Calculated properties

crystal  case  functional  remark  result
a-InGaZnO4 (cooling rate 3 K/ps)  O atom (bonded to 1 Ga and 3 Zn; 2.58 Å from the defect) at interstitial H (charge -1; as H on metal; nearest metals Zn at 1.8 Å, In at 2.0 Å, In at 2.4 Å, Ga at 2.7 Å and Ga at 2.7 Å)  HSE06 on r2SCAN geometries  such values missed their lab check; a learned potential made the glass; usually not the lowest form at this charge  quadrupole coupling C_Q of ¹⁷O 1.87 MHz
amorphous SiO2 with 4.1 OH/nm²  reaction O-Si(SiCl3)Cl2* + H2O → O-Si(SiCl3)Cl(OH)* + HCl (co-reactant's ligand exchange; following O-H* + Si2Cl6 → O-Si(SiCl3)Cl2* + HCl; the grafted Si is bonded to one O of the surface; SiCl3 = trichlorosilyl), 1.45 nm² cell  transition-state theory on ωB97M-V//r2SCAN+rVV10  r2SCAN+rVV10 missed its lab check on barriers; a higher saddle may lie on the way; one patch of a glass that a learned potential made  log10 of the rate of crossing the barrier in s⁻¹ (from the gas at 1 Torr, per free site, 100 °C) -1.6; log10 of the rate of crossing the barrier in s⁻¹ (from the gas at 1 Torr, per free site, 200 °C) -1.1; log10 of the rate of crossing the barrier in s⁻¹ (from the gas at 1 Torr, per free site, 300 °C) -0.7; log10 of the rate of crossing the barrier in s⁻¹ (from the gas at 1 Torr, per free site, 400 °C) -0.5; log10 of the rate constant of crossing the barrier in s⁻¹ (from the adsorbed state, 100 °C) 3.3; log10 of the rate constant of crossing the barrier in s⁻¹ (from the adsorbed state, 200 °C) 4.9